{"compound": "unsupported 10-cation-layer (101) slab cleaved from ferroelectric o-ZrO2 (Pca21)", "system": "polar axis c, bare, faces named by its polarization as cut", "method": "r2SCAN+rVV10", "remark": "not checked against measurements; the film left that phase as it relaxed, and what it became depends on the search", "avg. cation Bader charge, cation layer no. 7 from positive polar face [e]": 2.68, "avg. cation Bader charge, cation layer no. 8 from positive polar face [e]": 2.68, "avg. cation Bader charge, cation layer no. 9 from positive polar face [e]": 2.67, "avg. cation Bader charge, cation layer no. 10 from positive polar face [e]": 2.59}
{"compound": "unsupported 8-cation-layer (101) slab cleaved from ferroelectric o-HfO2 (Pca21)", "system": "polar axis c, at -3% biaxial strain, bare, faces named by its polarization as cut", "method": "r2SCAN+rVV10", "remark": "not checked against measurements; the film left that phase as it relaxed, and what it became depends on the search", "avg. cation Bader charge, cation layer no. 7 from positive polar face [e]": 2.65, "avg. cation Bader charge, cation layer no. 8 from positive polar face [e]": 2.59}